Calculated properties

compound	space group	system	theory	result
rhombohedral BaPbSeTe	R3m	uniaxial strain ∥ [0001]: -0.5%	PBE	energy relative to the unstrained cell 0.104 meV/atom; uniaxial stress, positive in tension -0.166 GPa
trigonal CdMgSe3Zn	P3m1	-	PET-OMAD-S (machine-learned potential)	volume 25.5 Å³/atom
calcite-type CMgO3	-	+2% biaxial strain parallel to (0001)	PET-MAD-S 1.6 (machine-learned potential)	energy relative to the unstrained cell 6.415 meV/atom; mean in-plane stress, positive in tension 5.374 GPa
hexagonal LiMg	P-6m2	(10-10) plane strained biaxially by +1.5%, remaining dimensions unchanged	PBE	density of states within about 0.2 eV of the Fermi level 0.487 states/eV per atom; mean Fermi velocity 8.289 10⁵ m/s; energy relative to the unstrained cell 1.379 meV/atom; mean in-plane stress, positive in tension 0.785 GPa